Calculated properties

formula  symmetry  case  functional  remark  calculated band gap [eV]  measured
ordered Cd0.5Mg0.5S  R3m, rhombohedral  ε_biax = +1% in the (0001) plane  AM05  -  2.00  -
lead tin chloride (PbSnCl4)  -  2D form  HSE06@PBE  doubtful: the step to a band edge, which was taken from another method's bands, may not hold here  3.35  -
LiLaBi2 intermetallic  P4/nmm, tetragonal  uniaxially strained by +1.5% along [110], zero transverse strain  PBEsol  -  0.00  -
barium lead hafnium oxide (BaPbHf2O6)  P4/mmm, tetragonal  -  PBE  -  3.37  -
vanadium tungsten nitride (VW4N5)  P-6m2, hexagonal  -2.25% equibiaxial strain in (0001), other strain components zero  PBE  -  0.00  -
ordered NiGa0.5Al1.5  Pmmm, orthorhombic  under 3 GPa pressure  SCAN  -  0.00  -
SnSi5C6  C2, monoclinic  ε_biax = +1.6% in the (100) plane  HSE06@PBE  -  2.31  -
ZrSiO4  P2/c  at 6 GPa  PBE  -  3.42  ZrSiO4 (amorphous) at ambient pressure: band gap = 6.0 eV